{"formula": "junction between Ge and Zn0.75Mg0.25Se grown on Ge(110)", "xc": "HSE06 with spin–orbit coupling", "barrier height for holes going from Ge to Zn0.75Mg0.25Se [eV]": 1.715, "calculated band gap Eg of Ge [eV]": 0.716, "calculated band gap Eg of Zn0.75Mg0.25Se [eV]": 2.550}
{"formula": "junction between In0.0625Al0.9375N and Al0.3125Ga0.6875N grown on AlN(0001)", "xc": "HSE06 with spin–orbit coupling", "remark": "this method failed a lab check: barrier for holes", "barrier height for holes going from In0.0625Al0.9375N to Al0.3125Ga0.6875N [eV]": -0.425}